Simulation summary

C₁₂H₃₂CuLi₂O₁₈ [P1, No. 1] by r2SCAN+rVV10 => net magnetization 0.0 μB/atom
MgBi2 [Cmcm] by r2SCAN+rVV10 => EFG tensor eigenvalue V_zz for Mg -0.91 ×10²¹ V/m², Mg quadrupolar asymmetry parameter η_Q 0.89, size of the Mg NMR quadrupolar coupling C_Q 4.39 MHz, highest Mg NQR frequency 1.18 MHz
C₈H₇N₃O₄ [P1̄, No. 2] by r2SCAN+rVV10 => elastic shear modulus 8.1 GPa, modulus of elasticity 21.4 GPa, Poisson's ratio (μ) 0.31, volumetric mass density 1.71 g/cm3, bulk modulus 15.1 GPa, universal anisotropy index (5G_V/G_R + K_V/K_R − 6) 9.4
Sc₅Ir₄Sn [P4/mmm, No. 123] by r2SCAN => theoretical band gap with SOC 0.00 eV
NaSr₂YSe₄ [P2/m, No. 10] by r2SCAN+rVV10 => electron m* (∥ b) 0.29 m0, [101]-direction electron mass 0.34 m0, [101̄]-direction electron mass 3.6 m0
HgPdRh₂O₆ [Cmmm, No. 65] by r2SCAN => imaginary part of the interband dielectric function at 0.5 eV 24, imaginary part of the interband dielectric function at 0.75 eV 12, imaginary part of the interband dielectric function at 1 eV 7.4, imaginary part of the interband dielectric function at 1.25 eV 4.7, imaginary part of the interband dielectric function at 1.5 eV 3.6, imaginary part of the interband dielectric function at 2 eV 4.8
CsAmCl₆ [R3̄m, No. 166] by HSE06 => theoretical band gap 1.3 eV
KBiZn4O7 [P63mc] by r2SCAN => m_h (∥ ab) 2.1 m0, m*_h,∥c 13 m0
Ni2Pt3 [R-3m] by r2SCAN => per-atom electron population of the occupied Ni(3d) states 8.7, normalized first moment of the occupied Ni 3d projected density of states about E_F -2.45 eV, per-atom electron population of the occupied Pt(5d) states 9.0, normalized first moment of the occupied Pt 5d projected density of states about E_F -3.72 eV
Cs₂NbI₄Br₂ [I4/mmm, No. 139] by r2SCAN+rVV10 => energy offset ΔE to the next same-spin valence band 0.68 eV
SmMgGa [P-62m] by r2SCAN => per-atom electron population of the occupied Sm(5d) states 2.2, normalized first moment of the occupied Sm 5d projected density of states about E_F -1.83 eV, per-atom electron population of the occupied Ga(4s) states 1.3, normalized first moment of the occupied Ga 4s projected density of states about E_F -6.37 eV, per-atom electron population of the occupied Ga(4p) states 3.0, normalized first moment of the occupied Ga 4p projected density of states about E_F -1.80 eV
Sc₂PdSn [P2₁/m, No. 11] by r2SCAN => per-atom electron population of the occupied Sc(3d) states 1.8, normalized first moment of the occupied Sc 3d projected density of states about E_F -2.01 eV, per-atom electron population of the occupied Pd(4d) states 9.2, normalized first moment of the occupied Pd 4d projected density of states about E_F -3.73 eV, per-atom electron population of the occupied Sn(5s) states 1.4, normalized first moment of the occupied Sn 5s projected density of states about E_F -7.83 eV
SrCaPd2 [Fm-3m] by r2SCAN => shortest Ca–Pd distance 3.13 angstrom, shortest Sr–Pd distance 3.13 angstrom
Cs₂Ni(NO₃)₄ [P1̄, No. 2] by r2SCAN+U => per-atom electron population of the occupied Cs(5p) states 6.0, centre of gravity of the occupied Cs 5p states with respect to the top of the valence band -6.10 eV, per-atom electron population of the occupied Ni(3d) states 8.2, centre of gravity of the occupied Ni 3d states with respect to the top of the valence band -2.72 eV, per-atom electron population of the occupied N(2p) states 1.8, centre of gravity of the occupied N 2p states with respect to the top of the valence band -8.08 eV
VCo₃Ni₁₂ [P4/mmm, No. 123] by r2SCAN => maximum spin moment within an atomic sphere 2.13 μ_B
RbAtCl₄ [I4/mcm, No. 140] by r2SCAN+rVV10 => theoretical band gap 2.6 eV